First-principles data

According to r²SCAN+SOC, In₃As₂Sb (space group Immm, No. 71) (biaxially strained by +1% in the (001) plane) has an electronic density of states near the Fermi level (within about 0.2 eV) of 0.531 states/eV per atom.